H diffusion along the Σ5 (310)[001] symmetric tilt grain boundary in fcc Al by RPBE (remark: the same calculation in r2SCAN missed its lab check) → segregation energy from its most stable site in bulk Al (negative if bound) -0.27 eV